Formula; Symmetry; Theory; Remark; Energy of mixing ΔE_mix (reference states: Fe₄Co and Al₄Co, both in space group I4/m) [meV atom⁻¹]
monoclinic Al₃FeCo; Cm, no. 8; DFT-PBE; doubtful: the cell and its end members may not have kept one structure; -127.2